formula  system  functional  remark  ¹⁷O QCC (C_Q) [MHz]  asymmetry parameter of the nuclear quadrupole interaction
amorphous oxide with a metal composition of In:Ga:Zn = 2:1:2  O atom (bonded to 1 In and 3 Zn; 3.21 Å from the defect) at an O vacancy holding two H (charge 0; as two H on metals; the missing O was bonded to 1 In, 1 Ga and 2 Zn; nearest metals Zn at 2.0 Å, Zn at 2.0 Å, Ga at 2.5 Å, In at 2.8 Å and Zn at 3.1 Å)  r2SCAN meta-GGA  such values missed their lab check; a learned potential made the glass; includes a lasting rearrangement of the glass  -2.37  0.44